## La5B4N9 [Pbcm]
r²SCAN results
average on-site IFC (La): 168 N/m
average on-site IFC (B): 498 N/m
average on-site IFC (N): 301 N/m

## Na8Cu5O10 [Cm]
r²SCAN results
average on-site IFC (Na): 62 N/m
average on-site IFC (Cu): 315 N/m
average on-site IFC (O): 173 N/m

## MoMn2P12 [C2/c]
r²SCAN results
average on-site IFC (Mo): 298 N/m
average on-site IFC (Mn): 376 N/m
average on-site IFC (P): 232 N/m

## Cu2B2SeS3 [C2]
r²SCAN results
average on-site IFC (Cu): 85 N/m
average on-site IFC (B): 205 N/m
average on-site IFC (Se): 217 N/m
average on-site IFC (S): 226 N/m

## wurtzite zinc telluride
r2SCAN+rVV10 results
average on-site IFC (Zn): 88 N/m
average on-site IFC (Te): 126 N/m

## zinc gallium oxide Zn2Ga2O5 [No. 160]
r²SCAN results
average on-site IFC (Zn): 191 N/m
average on-site IFC (Ga): 281 N/m
average on-site IFC (O): 229 N/m

## matlockite-type neodymium oxychloride
r²SCAN results
average on-site IFC (Nd): 204 N/m
average on-site IFC (O): 173 N/m
average on-site IFC (Cl): 59 N/m

## Mg3PdO2(BO3)2 [No. 12]
r²SCAN results
average on-site IFC (Mg): 169 N/m
average on-site IFC (Pd): 632 N/m
average on-site IFC (B): 619 N/m
average on-site IFC (O): 321 N/m

## barium titanium tin oxide Ba3TiSn2O9 [No. 164]
r²SCAN results
average on-site IFC (Ba): 121 N/m
average on-site IFC (Ti): 277 N/m
average on-site IFC (Sn): 402 N/m
average on-site IFC (O): 164 N/m

## Bi12SiO20 [I23]
r²SCAN results
average on-site IFC (Bi): 223 N/m
average on-site IFC (Si): 638 N/m
average on-site IFC (O): 166 N/m

## RbBF4 (rubidium tetrafluoroborate) [No. 62]
r²SCAN results
average on-site IFC (Rb): 38 N/m
average on-site IFC (B): 600 N/m
average on-site IFC (F): 217 N/m

## CsTl(SO4)2 [No. 147]
r²SCAN results
average on-site IFC (Cs): 30 N/m
average on-site IFC (Tl): 221 N/m
average on-site IFC (S): 1167 N/m
average on-site IFC (O): 343 N/m

## ZnTiF6·6H2O [No. 148]
r2SCAN+rVV10 results
average on-site IFC (Zn): 166 N/m
average on-site IFC (Ti): 509 N/m
average on-site IFC (O): 597 N/m
average on-site IFC (H): 278 N/m
average on-site IFC (F): 123 N/m

## Mn3(PO4)2 (manganous phosphate) [No. 14]
r2SCAN+U results
average on-site IFC (Mn): 139 N/m
average on-site IFC (P): 995 N/m
average on-site IFC (O): 329 N/m

## zirconium rhodium arsenide ZrRhAs [No. 216]
r²SCAN results
average on-site IFC (Zr): 206 N/m
average on-site IFC (Rh): 182 N/m
average on-site IFC (As): 147 N/m

## Cd(CH4N2S)2(SCN)2 (bis(thiourea) cadmium thiocyanate) [No. 2]
r2SCAN+rVV10 results
average on-site IFC (Cd): 90 N/m
average on-site IFC (C): 773 N/m
average on-site IFC (N): 782 N/m
average on-site IFC (H): 261 N/m
average on-site IFC (S): 215 N/m